Simulation summary

When a neutral O vacancy (next to 1 Pb and 3 Sn) in PbSnO2 [Pmm2] (24-atom cell, from the pure elements) is calculated with DFT (LDA) (remark: doubtful: it includes the strain energy of another functional's geometry), the defect formation energy is 4.35 eV.

When a neutral O vacancy (4-fold site) in Sr2HfSnO6 [C2/m] (30-atom cell, from the pure elements) is calculated with MACE-MPA-0 (machine-learned potential), the defect formation energy is 5.02 eV.

When a neutral As vacancy (next to 2 Ga and 2 In) in InGa2As3 [Cm] (30-atom cell, from the pure elements) is calculated with PBE+D4 (remark: doubtful: it includes the strain energy of another functional's geometry), the defect formation energy is 2.01 eV.

We ran DFT (PBEsol) on a neutral Nb interstitial in NbZrO4 [P-4m2] (under -2.4% of biaxial strain in the (001) plane, 24-atom cell, from the pure elements) and found that its defect formation energy is 3.35 eV.

When a neutral boron-on-aluminum antisite in trigonal AlBN$_2$ [P3m1, trigonal] (36-atom supercell, referenced to the pure elements) is calculated with DFT (r2SCAN) (remark: doubtful: it includes the strain energy of another functional's geometry), the defect formation energy is 0.28 eV.

We ran DFT (PBEsol) on a neutral Ta vacancy in Ta2NbC3 [P-3m1] (24-atom cell, from the pure elements) and found that its defect formation energy is 4.71 eV.

We ran PET-OMat-S (machine-learned potential) on a neutral vacancy on the germanium sublattice (site 3 of 3) in rhombohedral Ge$_7$SeTe$_6$ [R3, rhombohedral] (28-atom supercell, referenced to the pure elements) and found that its defect formation energy is 0.35 eV.

We ran PET-OMat-S (machine-learned potential) on a neutral Ga vacancy (site 1 of 4) in Ga4Te2SeS [P3m1] (32-atom cell, from the pure elements) (remark: doubtful: it includes the strain energy of another functional's geometry) and found that its defect formation energy is 1.57 eV.

When a neutral vacancy on the indium sublattice in rhombohedral InGaTe$_2$ [R$\bar{3}$m, rhombohedral] (28-atom supercell, referenced to the pure elements) is calculated with PBE+D3(BJ) (remark: doubtful: it includes the strain energy of another functional's geometry), the defect formation energy is 0.18 eV.

When a neutral Si interstitial in SnSiGe2 [P-4m2] (32-atom cell, from the pure elements) is calculated with DFT (PBE), the defect formation energy is 2.92 eV.

When a neutral I vacancy in Y3C2I [P-3m1] (24-atom cell, from the pure elements) is calculated with DFT (PBEsol) (remark: doubtful: it includes the strain energy of another functional's geometry), the defect formation energy is 3.16 eV.

We ran DFT (PBE) on a neutral vacancy on the potassium sublattice in rhombohedral KInS$_2$ [R$\bar{3}$m, rhombohedral] (28-atom supercell, referenced to the pure elements) and found that its defect formation energy is 3.04 eV.

We ran PET-OMAD-S (machine-learned potential) on a neutral Pt vacancy (4-fold site) in ScTaPt2Ga2 [Pmc21] (24-atom cell, from the pure elements) and found that its defect formation energy is 2.18 eV.

We ran DFT (PBEsol) on a neutral vacancy on the palladium sublattice in hexagonal PdNi [P$\bar{6}$m2, hexagonal] (supercell size: 36 atoms, chemical potential limit: Ni-rich) and found that its defect formation energy is 1.64 eV.

When a neutral tungsten-on-niobium antisite in tetragonal NbW$_2$ [I4/mmm, tetragonal] (supercell size: 27 atoms, chemical potential limit: W-rich) is calculated with PET-OMAD-S (machine-learned potential), the defect formation energy is -0.04 eV.

When a neutral Cu vacancy in CuCr2Se4 [Fd-3m] (28-atom cell, from the pure elements) is calculated with PET-OMat-S (machine-learned potential), the defect formation energy is 0.81 eV.

When a neutral vacancy on the arsenic sublattice (site 4 of 7) in monoclinic SbAs$_7$ [Pm, monoclinic] (supercell size: 64 atoms, chemical potential limit: Sb-rich) is calculated with PET-OMat-S (machine-learned potential) (remark: doubtful: it includes the strain energy of another functional's geometry), the defect formation energy is 0.82 eV.

We ran SevenNet-l3i5+D3(BJ) (machine-learned potential) on a neutral vacancy on the fluorine sublattice in PbFCl-type BaFCl (24-atom supercell, referenced to the pure elements) and found that its defect formation energy is 5.44 eV.

When a neutral vacancy on the nitrogen sublattice (next to 3 Si) in rhombohedral Zr$_3$Si$_3$N$_8$ [R3, rhombohedral] (28-atom supercell, referenced to the pure elements) is calculated with DFT (r2SCAN) (remark: doubtful: it includes the strain energy of another functional's geometry), the defect formation energy is 5.16 eV.

When a neutral O vacancy (next to 1 Nb, 1 Ru and 1 Ti) in TiRu2NbO8 [Cmmm] (24-atom cell, from the pure elements) is calculated with DFT (r2SCAN), the defect formation energy is 4.37 eV.

We ran MACE-MPA-0 (machine-learned potential) on a neutral vacancy on the oxygen sublattice in rutile germanium dioxide [P4$_2$/mnm, tetragonal] (supercell size: 24 atoms, chemical potential limit: O-rich) and found that its defect formation energy is 4.46 eV.

When a neutral indium self-interstitial in orthorhombic silver indium sulfide [Fdd2, orthorhombic] ((110) biaxial strain ε = -1%, 32-atom cell, relative to the pure elements) is calculated with optB88-vdW (remark: doubtful: it includes the strain energy of another functional's geometry), the defect formation energy is 2.39 eV.

We ran PET-MAD-S 1.6 (machine-learned potential) on a neutral selenium self-interstitial in trigonal Sn$_2$Pt$_2$SSe$_7$ [P3m1, trigonal] (36-atom supercell, referenced to the pure elements) (remark: doubtful: it includes the strain energy of another functional's geometry) and found that its defect formation energy is 3.07 eV.

When a neutral vacancy on the chlorine sublattice in rhombohedral Cd$_2$PCl [R3m, rhombohedral] (28-atom supercell, referenced to the pure elements) is calculated with PBE+D3 (remark: doubtful: it includes the strain energy of another functional's geometry), the defect formation energy is 2.45 eV.